DFT results

## fluorinated monoclinic HfO2(-111), with 18.3 F per nm², C atom (bonded to 2 H, C and Al; one of 2 alike) of intact adsorbed AlEt3, coverage 0.76 per nm²
r2SCAN ΔSCF on r2SCAN+rVV10 geometries results
remark: not checked against measurements; the surface is metastable, as it has a lower form; partly dissociated, with a bond stretched by over 18%; a bond of the surface opens
core-level C 1s binding-energy shift (relative to C bonded to 2 H, C and Al in gaseous AlEt3): 0.13 eV
initial-state part of the C 1s shift (relative to C bonded to 2 H, C and Al in gaseous AlEt3): 1.06 eV
final-state (screening) part of the C 1s shift (relative to C bonded to 2 H, C and Al in gaseous AlEt3): -0.93 eV